Computed values

ωB97M-V/SMD//B3LYP-D4 gives the second transition state in the aqueous cleavage of the Ti-N bond of TiF3-NH2 (a cluster model of the oxidised surface of a nitride of Ti) by HO2⁻ (keeping its O-O bond) (3 further explicit waters, etchant at 1 mol/L, a path on which the metal first binds the new group; at this point: Ti-N breaks) a Wiberg index of the scissile Ti–N bond to the leaving group of 0.15, a central Ti atomic charge (IAO) of 1.46 e and an IAO charge on the leaving N of -0.85 e.
ωB97M-V/SMD//B3LYP-D4 predicts that the third transition state in the aqueous cleavage of the Ti-N bond of Ti(OH)3-NHTi(OH)3 (a cluster model of the oxidised surface of a nitride of Ti) by HF2⁻ (3 further explicit waters, etchant at 1 mol/L, a path on which the metal first binds the new group; at this point: Ti-N breaks) has a Wiberg index of the scissile Ti–N bond to the leaving group of 0.04.